Simulation summary

crystal	space group	method	median optical excitation energy [eV]
CuNCO	P21/m	r²SCAN+D3(BJ)	4.751
triclinic Si₄AsN₃O₂	No. 1	TM	7.673